We ran r²SCAN molecular dynamics on one impact of a neutral 15 eV Ar atom on a-SiO₂ with an areal Si-CH₃ density of 4.1 per nm² (incident along the normal, aimed at a point 0.1 Å from the middle of the widest gap between the top atoms, on a line that passes 1.83 Å from O 1.7 Å below the top and 1.53 Å from O 2.5 Å below the top, slab at 0 K, at the moment of the greatest force on the projectile) (remark: one trajectory, not a mean; a learned potential made the glass) and found that its F_projectile is 13.6 eV/Å, its nearest-neighbour projectile–Si separation dNN is 1.92 Å and its projectile depth coordinate measured from the host's highest atom (positive into the solid) is 2.16 Å.
When one impact of a neutral 25 eV Cl atom on free sheet of graphene (incident along the normal, on a line that passes 1.10 Å from C at the top and 1.11 Å from C at the top, slab at 0 K, at the moment of the greatest force on the projectile) is calculated with r²SCAN molecular dynamics (remark: one trajectory, not a mean), the F_projectile is 23.4 eV/Å, the nearest-neighbour projectile–C separation dNN is 1.53 Å, the projectile depth coordinate measured from the host's highest atom (positive into the solid) is -0.88 Å and the kinetic energy of the projectile is 7.31 eV.
When one impact of a neutral 15 eV Ar atom on Mo(110), with half a layer of O in threefold hollows (2×1) (incident along the normal, aimed at a point 0.1 Å from the highest atom, which is O, on a line that passes 0.10 Å from O 1.1 Å above the top and 1.65 Å from Mo at the top, slab at 0 K, at the moment of the greatest force on the projectile) is calculated with r²SCAN molecular dynamics (remark: one trajectory, not a mean), the F_projectile is 17.0 eV/Å, the nearest-neighbour projectile–O separation dNN is 1.73 Å, the projectile depth coordinate measured from the host's highest atom (positive into the solid) is -2.42 Å and the kinetic energy of the projectile is 4.37 eV.
We ran r²SCAN molecular dynamics on one impact of a neutral 25 eV F atom on adsorbate-free TiN(100) (incident along the normal, aimed at a point 0.1 Å from the highest Ti atom, on a line that passes 0.10 Å from Ti 0.2 Å below the top and 0.10 Å from N 2.2 Å below the top, slab at 0 K, at the moment of the greatest force on the projectile) (remark: one trajectory, not a mean) and found that its F_projectile is 114.1 eV/Å, its nearest-neighbour projectile–Ti separation dNN is 1.10 Å, its projectile depth coordinate measured from the host's highest atom (positive into the solid) is -0.90 Å and its kinetic energy of the projectile is 1.84 eV.
When one impact of a neutral 25 eV Ar atom on Si(100)-(2×1), with one Cl on each dimer atom, after 6.8 exchanges per nm² of Cl for F (incident along the normal, on a line that passes 1.31 Å from Si 2.5 Å below the top and 0.63 Å from Si 3.8 Å below the top, slab at 0 K, at the moment of the greatest force on the projectile) is calculated with r²SCAN molecular dynamics (remark: one trajectory, not a mean), the F_projectile is 16.1 eV/Å, the nearest-neighbour projectile–Si separation dNN is 1.79 Å, the projectile depth coordinate measured from the host's highest atom (positive into the solid) is 1.46 Å and the kinetic energy of the projectile is 12.22 eV.
We ran r²SCAN molecular dynamics on one impact of a neutral 50 eV Xe atom on bare monoclinic HfO2(-111) (incident along the normal, aimed at a point 0.1 Å from the highest Hf atom, on a line that passes 1.69 Å from O at the top and 0.10 Å from Hf 0.9 Å below the top, slab at 0 K, at the moment of the greatest force on the projectile) (remark: one trajectory, not a mean) and found that its F_projectile is 99.1 eV/Å, its nearest-neighbour projectile–Hf separation dNN is 1.69 Å, its projectile depth coordinate measured from the host's highest atom (positive into the solid) is -0.65 Å and its kinetic energy of the projectile is 8.95 eV.
When one impact of a neutral 50 eV Ar atom on (0001) surface of β-Si₃N₄ bearing 6.0 NH₂ and 6.0 NH per nm², with 4.0 NH₂ per nm² replaced by F (incident along the normal, aimed at a point 0.1 Å from the highest Si atom, on a line that passes 0.54 Å from H 0.8 Å above the top and 0.95 Å from N at the top, slab at 0 K, at the moment of the greatest force on the projectile) is calculated with r²SCAN molecular dynamics (remark: one trajectory, not a mean), the F_projectile is 35.6 eV/Å, the nearest-neighbour projectile–Si separation dNN is 1.59 Å, the projectile depth coordinate measured from the host's highest atom (positive into the solid) is 0.17 Å and the kinetic energy of the projectile is 10.72 eV.
When one impact of a neutral 5 eV O atom on bare Ru(0001) slab (incident along the normal, on a line that passes 0.77 Å from Ru at the top and 1.30 Å from Ru 2.0 Å below the top, slab at 0 K, at the moment of the greatest force on the projectile) is calculated with r²SCAN molecular dynamics (remark: one trajectory, not a mean), the F_projectile is 41.2 eV/Å, the nearest-neighbour projectile–Ru separation dNN is 1.36 Å and the projectile depth coordinate measured from the host's highest atom (positive into the solid) is -1.11 Å.